First-principles data

Fm-3m Ag(111) on Fm-3m Cu(100), fit 4
functional: r2SCAN+rVV10
work per unit area to separate the interface into two free surfaces: 2.78 J/m2
shortest distance across the interface: 2.58 Å
contact potential difference: -0.154 eV

orthorhombic BaTiO3(100) with a MgBr2(0001) overlayer
functional: r2SCAN+rVV10
work per unit area to separate the interface into two free surfaces: 0.272 J/m2
shortest distance across the interface: 3.07 Å
interface dipole potential: -0.198 eV

ZrTe5(010) with a Ta(110) overlayer
functional: r2SCAN+rVV10
work per unit area to separate the interface into two free surfaces: 1.59 J/m2
shortest distance across the interface: 2.69 Å
contact potential difference: 0.508 eV

Fm-3m LaSe(100) on C2/m HgCdO2(11-1)
functional: r2SCAN+rVV10
remark: this method failed a lab check: work of separation
work per unit area to separate the interface into two free surfaces: 2.64 J/m2

YTaO4(001) with a Ni3Ge(110) overlayer
functional: r2SCAN+rVV10
remark: this method failed a lab check: work of separation
work per unit area to separate the interface into two free surfaces: 1.58 J/m2

Im-3m Li(100) on Pm-3m Po(100)
functional: r2SCAN+rVV10
work per unit area to separate the interface into two free surfaces: 2.98 J/m2
shortest distance across the interface: 2.69 Å
contact potential difference: -1.50 eV

TlI(010) with a TiS3(001) overlayer
functional: r2SCAN+rVV10
work per unit area to separate the interface into two free surfaces: 0.296 J/m2
shortest distance across the interface: 3.60 Å
interface dipole potential: 0.0207 eV

Ca2GeO4(010) with a Pd(100) overlayer
functional: r2SCAN+rVV10
remark: this method failed a lab check: work of separation
work per unit area to separate the interface into two free surfaces: 1.01 J/m2